First-principles data

Crystal & Symmetry & Theory & Electronic DOS in a window of about ±0.4 eV centered on the Fermi energy [states/eV per atom] & Degree of spin polarisation around E$_F$ [%] & Maximum local spin moment [μ_B] \\
\hline
Sc6IrCo5 & Cmmm & DFT-r2SCAN & 0.475 & -11.40 & 1.142 \\